Q: What does GGA-PBE give for Co4Rh3Al7 in P3m1?
A: The density of states within about 0.4 eV of the Fermi level is 0.833 states/eV per atom, the spin polarisation near the Fermi level is -22.97 % and the largest spin moment on one atom is 1.343 μB.

Task: estimate the LDA result for Na8InHg3Pb4 in P-6m2 (-1.5% biaxial strain in the (0001) plane).
Answer: density of states within about 0.4 eV of the Fermi level 0.238 states/eV per atom, energy relative to the unstrained cell 3.458 meV/atom and mean in-plane stress, positive in tension -1.372 GPa

Q: What does r²SCAN give for TiAlNb5Ru7 in Amm2 (+3% uniaxial strain along [010]) (remark: doubtful: the average over energy may be far from the value at the Fermi level itself, and can even change the other way)?
A: The density of states within about 0.4 eV of the Fermi level is 0.715 states/eV per atom.

Task: estimate the RPBE result for Cu3V2Sb4 in P63/mmc (-1.5% uniaxial strain along [1-100]).
Answer: density of states within about 0.4 eV of the Fermi level 0.496 states/eV per atom, energy relative to the unstrained cell 1.919 meV/atom and uniaxial stress, positive in tension -2.039 GPa

Q: What does GGA-PBE give for SrCaPt6O8 in Pm-3?
A: The density of states within about 0.4 eV of the Fermi level is 0.216 states/eV per atom.

Q: What does r²SCAN give for KTeSeO6 in Imma?
A: The density of states within about 0.4 eV of the Fermi level is 0.086 states/eV per atom.

Q: What does GGA-PBE give for RuCo3Si8 in Cmmm (-2.25% biaxial strain in the (001) plane)?
A: The density of states within about 0.4 eV of the Fermi level is 0.381 states/eV per atom.

Q: What does PBE+D3(BJ) give for Nb2W2SSe7 in P3m1?
A: The density of states within about 0.4 eV of the Fermi level is 0.386 states/eV per atom.